DFT results

Crystal	System	Theory	Remark	Core-level Hf 4f7/2 binding energy (from the vacuum level of the adsorbate-free surface, calibrated to one measured line) [eV]
HfO2(-111) (monoclinic, hydroxylated, 2.3 terminal OH + 2.3 bridging OH + 2.3 H2O per nm²)	surface Hf atom (bonded to 6 O, and to O of the adsorbate; 2.0 Å below the adsorbate-free surface's top heavy atom) beside intact adsorbed H2O, areal coverage of 0.76 per square nanometer	PBEsol ΔSCF on r2SCAN+rVV10 geometries	its lab check passed, but had no case like this; its calibration, in a metal, may not carry over; less sure for a transition metal in a compound	20.75